Calculated properties

hydroxylated monoclinic ZrO2(-111), with 4.5 bridging OH per nm², N atom (in C12H29N3Ta; bonded to C and Ta, and to Zr of the surface) of the adsorbed product of the step O-H* + Ta(NtBu)(NEt2)3 → O-Ta(NtBu)(NEt2)2* + HNEt2, coverage 0.75 per nm² by r2SCAN+rVV10 (remark: the product may have lower forms) -> N-C bond distance 1.49 Å, N-Ta bond distance 1.94 Å, nitrogen–zirconium bond distance to the surface 2.25 Å, Δz above the uppermost heavy atom of the adsorbate-free surface 1.0 Å
pristine β-Si3N4(10-10), N atom (bonded to 2 C and Si, and to Si of the surface) of intact adsorbed SiMe3(NMe2), coverage 0.76 per nm² by r2SCAN+rVV10 (remark: a bond of the surface opens) -> N-C bond distance 1.50 Å, N-Si bond distance 1.90 Å, nitrogen–silicon bond distance to the surface 1.87 Å, Δz above the uppermost heavy atom of the adsorbate-free surface 2.2 Å